Formula; Symmetry; System; Functional; Remark; Result
ruthenium silicide (RuSi); No. 221; under uniaxial strain perpendicular to (100), in-plane lattice parameters fixed; r2SCAN meta-GGA; run without spin, though a magnetic state lies lower at the highest stress; "d(Ru–Ru) (most elongated Ru–Ru bond, tensile strain ε = 0%) 2.913 Å; d(Ru–Ru) (most elongated Ru–Ru bond, tensile strain ε = 1.2%) 2.948 Å; d(Ru–Ru) (most elongated Ru–Ru bond, tensile strain ε = 3%) 3.001 Å; d(Ru–Ru) (most elongated Ru–Ru bond, tensile strain ε = 6%) 3.088 Å; d(Ru–Ru) (most elongated Ru–Ru bond, tensile strain ε = 9%) 3.175 Å"
Ru; Fm-3m; under a constant hydrostatic tension of 2 GPa, in tension along [111], other stresses relaxed, stress and strain counted from the hydrostatic state; r2SCAN meta-GGA; past the first instability in r2SCAN; "d(Ru–Ru) (most elongated Ru–Ru bond, tensile strain ε = 5%) 2.765 Å; d(Ru–Ru) (most elongated Ru–Ru bond, tensile strain ε = 7.5%) 2.808 Å; d(Ru–Ru) (most elongated Ru–Ru bond, tensile strain ε = 10%) 2.852 Å; d(Ru–Ru) (most elongated Ru–Ru bond, tensile strain ε = 12.5%) 2.896 Å; d(Ru–Ru) (most elongated Ru–Ru bond, tensile strain ε = 15%) 2.940 Å; d(Ru–Ru) (most elongated Ru–Ru bond, tensile strain ε = 17.5%) 2.984 Å"